Computed values

compound & space group & system & method & remark & result \\
\hline
Pb4TeSe3 & - & two-dimensional structure & r²SCAN & doubtful: it includes the strain energy of another functional's geometry & energy of mixing from PbSe and PbTe as such sheets 21.27 meV/atom \\
LiTaO3 (lithium tantalate) & Cmcm, orthorhombic & neutral lithium vacancy, supercell of 30 atoms & GGA-PBE & - & net spin moment of the cell 0.984 μB; largest spin moment on one atom 0.150 μB \\
Ru & Fm-3m & (111) surface, 8.7 Å film & GGA-PBEsol & - & density of states within about 0.2 eV of the Fermi level 1.571 states/eV per atom \\
AgCuI2 & P3m1, trigonal & - & r²SCAN & - & energy of formation -0.35 eV/atom \\